The reaction Mo(CO)6 → Mo(CO)5* + CO at a full inhibitor layer of benzotriazole (bound by benzotriazole + NH2* → C6H4N3* + NH3; 3.4 per nm²) on amorphous Si3N4 with 4.3 NH2 and 4.3 NH per nm² (1.16 nm² cell, gas at 10 Pa) was studied in transition-state theory on HSE06-D3(BJ)//r2SCAN+rVV10 (remark: not checked against measurements; a higher saddle may lie on the way; from a constrained structure, not a true saddle; its edge-sharing tetrahedra may be unusually reactive; one patch of a glass that a learned potential made; the constraint may raise the top; the slab has a lower form; with estimated vibrations), where its log10 of the rate constant of the reaction from the adsorbed state in s⁻¹ (250 °C) equals -21.8.
Within transition-state theory on HSE06-D3(BJ)//r2SCAN+rVV10, the reaction O-H* + AlCl3 → O-AlCl2* + HCl at a full inhibitor layer of (dimethylamino)trimethylsilane (bound by SiMe3(NMe2) + H* → SiC3H9* + C2H7N; 2.8 per nm²) on a-SiO2 slab with 4.1 surface OH per nm² (1.45 nm² cell, gas at 10 Pa) (remark: not checked against measurements; one patch of a glass that a learned potential made; the slab has a lower form; with estimated vibrations) is found to have a log10 of the rate constant of the reaction from the adsorbed state in s⁻¹ (250 °C) of -0.7.